When a periodically ordered alloy containing 1 B_In per 8 In lattice sites in InP (indium(III) phosphide) (space group No. 216) (neutral In7BP8 supercell, space group F-43m, uniaxial tension along [111], all other stress components relaxed) is calculated with HSE06 on r2SCAN geometries (remark: not checked against measurements; a rough estimate, from a coarse k-mesh; the structure may change to another form before the highest stress; earlier instabilities weren't tested), the theoretical tensile strength (estimated at the strain of the r2SCAN stress peak) is 10.8 GPa.
We ran r2SCAN ΔSCF on an O atom (bonded to 2 Hf at 2.00 to 2.20 Å and 1 Ta at 2.02 Å; 3.7 Å from the defect's centre; 1.8 Å into the monoclinic HfO2(001) from the electrode's outer plane) at Al on Hf's site (3.2 Å into the monoclinic HfO2(001) from the electrode's outer plane) in a stack of monoclinic HfO2(001) between TaN(001) electrodes (remark: atoms' shifts narrowly missed their lab check; one small model of the interface; the stack has a lower, rebuilt form; includes a wider rearrangement of the stack; atoms move off their sites) and found that its defect-induced shift in the O 1s binding energy of the same atom is -0.37 eV.
When a complex of arsenic on the nitrogen site and iron on the gallium site (As_N–Fe_Ga) in hexagonal gallium(III) nitride (charge -1, spin 2, about C1 symmetry, nucleus: Ga with 4 N at 1.94 to 1.95 Å, 4.64 Å from the atom with the most spin) is calculated with HSE06, the ⁶⁹Ga quadrupole coupling constant is 1.89 MHz, the asymmetry parameter η is 0.27, the spin density integrated over the atom's Voronoi cell is 0.008 electrons, the s contribution to the site's PAW-sphere spin magnetisation is 0.003 electrons and the p-projected spin magnetization within the atom's PAW sphere is 0.005 electrons.
We ran r2SCAN+rVV10 on wurtzite ZnO with Be on 25% of the cation sites ((0001) film at -2% biaxial strain, one quasi-random Zn36Be12O48 cell, uniform polarization reversal through the layered hexagonal structure) and found that its mean anion displacement relative to the cations is 1.300 Å and its path-averaged dynamical charge of the anion is -1.95 e.
We ran HSE06//r2SCAN+rVV10 on the reaction Cl(surface) + HF(g) → F(surface) + HCl(g) on mixed Cl/F-terminated Ge(100)-(2×1), made from the one-Cl-per-dimer-atom surface by replacing 1.6 Cl per nm² with F (lateral cell area of 1.28 nm²) (remark: r2SCAN+rVV10 missed its lab check on metals) and found that its integral reaction energy at this coverage, averaged from zero coverage is 0.33 eV and its interval-averaged reaction energy (coverage from 0.8/nm² to the current coverage) is 0.33 eV.
When an AlInSSe2 monolayer of the α-In2Se3 structure type, stacked Se-Al-S-In-Se upward from the bottom (the polar form is the one with its fourfold metal below, uniform polarization reversal at fixed lattice, at the transition state) is calculated with r2SCAN+rVV10 (remark: not checked against measurements), the max. In-Se distance (In CN = 4) is 2.62 Å.
We ran ωB97M-V//r2SCAN+rVV10 on the reaction Ca(C2H5)* + F* + C2H6(g) → Ca(C2H5)2* + HF(g) at a top Ca atom (originally bonded to 7 F) on CaF2 (111) surface (lateral cell area of 1.52 nm²) (remark: not checked against measurements) and found that its reaction energy of ligand uptake is 3.29 eV.
We ran HSE06-D3//r2SCAN+rVV10 on aniline adsorbed on diamond(111), with one H on each top C atom (1.14 intact molecules per nm²) (remark: not checked against measurements) and found that its electronic adsorption energy ΔE_ads, exothermic negative is -0.55 eV.
When iridium on the titanium site (Ir_Ti) in tetragonal perovskite lead titanium oxide is calculated with r2SCAN with HSE06 band edges (remark: a charge may not be stable; a lower state may be missing), the lowest stable defect charge state is -3 e.
When an O atom (in a molecule with no bond to the surface; bonded to H and C; donating an H bond to O) of intact adsorbed CF3COOH on Si(100)-(2×1), with one OH and one H on each dimer, and every OH on the same side of the row (coverage 0.85 per nm²) is calculated with r2SCAN ΔSCF on r2SCAN+rVV10 geometries (remark: not checked against measurements; the surface is metastable, as it has a lower form; at best metastable, as a reacted form is lower; less sure, as electrons probably drifted into a level that the hole pulls down), the O 1s BE shift (ref. O bound to H and C in CF3COOH gas) is -2.75 eV and the final-state contribution to the O 1s core-level shift vs. gas-phase CF3COOH O bonded to H and C is -1.96 eV.
We ran HSE06 on H_i defect in amorphous In-Sn oxide, cation ratio In:Sn = 9:1 (E_F at CBM, ½H2 as reference state, 153-atom structure no. 2) (remark: a learned potential made the glass; the activation energy is too high, to judge by measurements on In-Ga-Zn oxides) and found that its combined formation (lowest) and long-range migration energy, E_f + E_b, in the +1 charge state is -0.56 eV.
We ran PBE0-D3(BJ)/SMD//B3LYP-D4 on aqueous HO2⁻ oxidizing the Si-Si bond of the silicon model cluster SiF3-SiF3 (stepwise oxidative pathway, 1 M etchant, 3 added explicit waters) (remark: this method missed its lab check) and found that its free energy of the pre-reaction complex with respect to the isolated reactants at 25 °C is 23.5 kJ/mol, its G_rel of the 1st TS (forming Si–O bond, 25 °C, zero at separated reactants) is 28.8 kJ/mol, its G_rel of the 1st intermediate (adduct, T = 25 °C, referenced to separated reactants) is -98.7 kJ/mol, its Gibbs free energy change ΔG on going from the separated reactants to the second TS (Si–O bond formation) at 25 °C is -78.5 kJ/mol, its ΔG(IM2) relative to isolated reactants (adduct, T = 25 °C) is -88.0 kJ/mol and its Gibbs energy of the third transition state relative to the separated reactants (Si-O forms, Si-Si breaks, O-O breaks and 3 H transfers, 25 °C) is -73.6 kJ/mol.
We ran LAK on r2SCAN geometries on an O atom (neighbours Ga at 1.83 Å (which has 3 O), In at 2.05 Å (4 O), In at 2.15 Å (6 O); 3.7 Å from the defect) at an O vacancy holding one H (charge 0; as H on metal; the missing O was bonded to 2 In and 1 Ga; nearest metals In at 2.0 Å, In at 2.1 Å, Ga at 2.2 Å, Ga at 3.4 Å and In at 3.5 Å) in InGaZnO4 (amorphous, quench rate = 270 K/ps) (remark: not checked against measurements; a learned potential made the glass; the structure isn't a minimum in HSE06; this form is never the stable one in HSE06) and found that its Fermi contact coupling A_iso of ¹⁷O is -51.5 MHz, its principal ¹⁷O HFCC (smallest in magnitude) is -36.6 MHz, its principal ¹⁷O hyperfine coupling constant of intermediate magnitude is -37.0 MHz and its principal ¹⁷O hyperfine coupling constant of largest magnitude is -80.9 MHz.
When interstitial nitrogen diffusion in Mo2C (dimolybdenum carbide) (space group No. 60) (N on the C site with that atom kicked out in the ground state, along the fastest diffusion direction, [001], NH3 and H2 at 1 bar each, assuming a dilute solution and no compound formation) is calculated with r2SCAN + harmonic transition-state theory (remark: not checked against measurements; the lowest interstitial has a host atom off its site, which may take a high barrier to reach; in the undisturbed crystal it would dissolve less, bind to vacancies more strongly and perhaps move faster; one saddle of the network is mostly a move of host atoms, with an assumed prefactor; reaching this path from the most stable site may cost more), the log₁₀ of the permeability Φ (atoms m⁻¹ s⁻¹) at 100 °C is -14.4, the log₁₀ of the permeability Φ (atoms m⁻¹ s⁻¹) at 400 °C is 2.6 and the log₁₀ of the permeability Φ (atoms m⁻¹ s⁻¹) at 800 °C is 10.6.
When the transition state for diffusion of O into the Ni/Si-terminated NiSi(010) surface (axes b < a < c, 1.7 O atoms/nm², between its most stable site up to 2.15 Å deep and that 2.15 to 4.3 Å deep) is calculated with rev-vdW-DF2 (remark: rough, as the saddle is mainly a motion of other atoms; the saddle leads to a state with a displaced host atom), the ν_⊥(O) (lower of two modes perpendicular to the path, fixed host) is 400 cm-1 and the larger of the two oxygen normal-mode frequencies transverse to the reaction path with the host immobilized is 547 cm-1.
We ran HSE06+rVV10 on r2SCAN+rVV10 geometries on Re single atom on free-standing 1L 1T-PtSe2 with one V_Pt (landing site when arriving from above, periodic 47-atom sheet) and found that its highest occupied level relative to vacuum on the atom side is -5.12 eV and its lowest unoccupied level relative to vacuum on the atom side is -4.39 eV.
We ran r2SCAN+rVV10 on rev-vdW-DF2 geometries on an ordered monolayer of the phosphonic acid C10H6F17O3P (R-PO(OH)2 → RPO3H* + ½ H2, R = 1H,1H,2H,2H-perfluorodecyl) on bare Cu(110) (3.72 molecules per nm², 2 per cell) (remark: not checked against measurements) and found that its work function of the bare surface is 4.55 eV.
When zirconium on the antimony site (Zr_Sb) in BiSbTe3 (space group No. 10) (atomically ordered alloy) is calculated with r2SCAN+rVV10 with HSE06 band edges (remark: a further charge may be stable; this method missed its lab check), the highest thermodynamically stable charge state is 1 e and the lowest stable defect charge state is 0.00 e.
When an O atom (bonded to 3 In; 3.24 Å from the defect) at an O vacancy holding one H (charge +1; as H on metal; the missing O was bonded to 3 In and 1 Ga; nearest metals In at 2.1 Å, In at 2.1 Å, Ga at 2.4 Å, In at 2.6 Å and In at 3.6 Å) in a-InGaO (In:Ga = 3:1) is calculated with r2SCAN (remark: such values missed their lab check; a learned potential made the glass), the nuclear quadrupole coupling constant C_Q of ¹⁷O is 4.97 MHz and the electric field gradient asymmetry parameter is 0.79.
We ran rev-vdW-DF2 on the reaction Ru(C6H6)(chd)* + O* → Ru(cyclo[CCHCHCHCHCH])(chd)* + OH* on Ru(10-15) precovered with 5.9 O per nm² (1.69 nm² cell, chd: 1,3-cyclohexadiene) (remark: this method missed its lab check on clean surfaces' barriers; the layer rearranges into a higher form than its reference, and a lower one may exist; an adsorbate's ring lies on the surface, and has nearly left its metal; the search may have missed a lower arrangement of the layer) and found that its reaction barrier referenced to the separately adsorbed reactants is 1.28 eV.
We ran one-shot HSE06 on r2SCAN+rVV10 orbitals and geometries on a vacuum-separated Hf0.5Zr0.5O2 (101) slab containing 6 cation planes and constructed from the tetragonal structure (space group P42/nmc) (indexed on a 3.6 × 3.6 × 5.2 Å cell, Hf and Zr in alternate planes, with 2 H2O taken up on each face, doped with 1 Ge for Hf per 45 Å² cell, dopants in the outermost cation layer at the face with the higher vacuum level before doping) (remark: not checked against measurements) and found that its ΔE_sol(Ge) (rutile GeO2 in, monoclinic HfO2 out) is -0.096 eV per Ge.
When an O atom (bonded to 2 Ga; 3.99 Å from the defect) at an O vacancy with one H 3.9 Å away (charge -1; as H on metal; the missing O was bonded to 2 Ga and 2 Zn; the metals nearest to the vacant site are Ga at 1.4 Å, Ga at 1.7 Å, Ga at 2.1 Å, Ga at 3.0 Å and Ga at 3.6 Å) in amorphous Ga-Zn oxide (Ga:Zn = 5:1) is calculated with LAK on r2SCAN geometries (remark: such values missed their lab check; a learned potential made the glass; metals trap two of the electrons), the nuclear quadrupole coupling constant C_Q of ¹⁷O is 5.47 MHz.
We ran HISS on mercury on the magnesium site (Hg_Mg) in rock-salt magnesia (total magnetization (μB): 1 for q = +1, 0 for q = 0) (remark: such values missed their lab check) and found that its vertical optical emission energy, conduction band to defect, charge +1 before capture is 5.09 eV, its vertical photoionisation energy for electron release from charge state 0 is 7.49 eV, its classical (Franck-Condon) emission energy for radiative hole capture at charge 0 is 0.32 eV and its vertical absorption energy for exciting a valence band electron to the defect at charge +1 is 2.72 eV.
We ran HSE06-D3//r2SCAN+rVV10 on CH4 adsorbed on fluorinated α-Al2O3(1-102) with 8.2 terminal F and 8.2 bridging F per nm² (0.82 intact molecules per nm²) (remark: not checked against measurements; the surface is metastable, as it has a lower form) and found that its electronic adsorption energy ΔE_ads, exothermic negative is -0.13 eV.
We ran r2SCAN on C diffusion along the Σ11 (113)[1-10] symmetric tilt grain boundary in fcc Ir (remark: this method missed its lab check) and found that its E_seg relative to the most stable bulk Ir site (negative = bound) is -0.56 eV.
When a surface O atom (bonded to H and Si, and to Co of the adsorbate; level with the adsorbate-free surface's top heavy atom) beside the adsorbed product of the step O-Co(C5H5)* + HCOOH → O-Co(O2CH)* + CpH (earlier: CoCp2 binds at O-H and loses Cp as CpH) on α-cristobalite SiO2 (101) with silanol number α_OH = 4.9 nm⁻² (single silanols) (θ = 0.61 nm⁻²) is calculated with r2SCAN on r2SCAN+rVV10 geometries (remark: the product may have lower forms), the initial-state Bader charge of O (no core hole) is -1.45 e and the Bader atomic charge q(O) in the core-hole final state, hole charge counted is -0.89 e.
We ran PBEsol at r2SCAN's lattice on a complex of aluminum on the silicon site and phosphorus on the silicon site (Al_Si–P_Si) in ZrSiO4 (zirconium orthosilicate) (space group No. 141) (charge 0, Cs symmetry, local vibrational mode: the only one) (remark: its lab check passed, but had no case like this; may lie within the host's longitudinal optical band) and found that its harmonic vibrational frequency is 1107 cm-1.
When a Ga atom (bonded to 4 O; to 5 O without the defect; 2.03 Å from the defect) at an O vacancy (charge +2; the missing O was bonded to 3 Ga; nearest metals Ga at 1.9 Å, Ga at 1.9 Å, Ga at 2.0 Å, Ga at 3.1 Å and Ga at 3.2 Å) in a-Ga2O3 is calculated with r2SCAN (remark: such values missed their lab check; a learned potential made the glass), the ⁷¹Ga C_Q is 16.8 MHz and the electric field gradient asymmetry parameter is 0.55.
When a surface Ti atom (bonded to 5 O, and to Cl of the adsorbate; 1.6 Å below the adsorbate-free surface's top heavy atom) beside intact adsorbed SiH2Cl2 on hydroxylated anatase TiO2 (001) facet with 4.7 singly coordinated OH groups per nm² (θ = 0.78 nm⁻²) is calculated with r2SCAN+rVV10 (remark: the real surface's full reconstruction is left out; partly dissociated, with a bond stretched by over 18%), the minimum bond distance r_min(Ti–O) is 1.77 Å, the largest bonded Ti–O distance is 2.11 Å and the Ti(surface)-Cl(adsorbate) bond distance is 2.43 Å.
When an O atom (bonded to 3 In; 3.80 Å from the defect) at an O vacancy (charge +2; the missing O was bonded to 3 In; nearest metals In at 2.3 Å, In at 2.4 Å, In at 3.3 Å, In at 3.4 Å and In at 4.0 Å) in a-In2O3 is calculated with r2SCAN (remark: not checked against measurements; a learned potential made the glass; includes a lasting rearrangement of the glass; without the cell's charged background, about 0.2 eV higher per unit of positive charge; with the core hole its sign may differ), the initial-state contribution to the O 1s binding energy shift from the average over O atoms in the defect-free film is -0.26 eV and the initial-state O 1s core-level binding energy shift relative to the same atom in the defect-free structure is -0.31 eV.
We ran RPBE//rev-vdW-DF2 on an atom of chlorine bound to the aluminum-terminated (110) face of Al3Ti already covered with 8.6 carbon atoms per square nanometer (simulation cell of 1.4 nm² in the surface plane) (remark: the same calculation in rev-vdW-DF2 missed its lab check on clean surfaces; the surface itself rearranges; the layer rearranges into a lower form than its reference; may include a further rebuilding of the surface) and found that its adsorbate binding energy (negative = attractive) is -4.17 eV and its ΔE_ads relative to the clean surface (positive = weaker adsorption) is -0.84 eV.
We ran rev-vdW-DF2 on CH3O* on Mo(321) at an acac precoverage of 1.8 nm⁻² (1.67 nm² cell, acac: acetylacetonate) (remark: this method missed its lab check on clean surfaces; the layer has a lower arrangement that the search missed; the clean surface's cell may differ in width) and found that its ΔE_ads relative to the clean surface (positive = weaker adsorption) is -0.02 eV.